First-principles data

crystal & symmetry & theory & result \\
\hline
Cs₅La₂Th₁₀Ga₃₀ & P6/mmm, hexagonal & r2SCAN+rVV10 & V/N 28.5 A^3/atom \\
CaInP12ON21 & P21/m & r2SCAN+rVV10 & formation enthalpy -0.73 eV per atom \\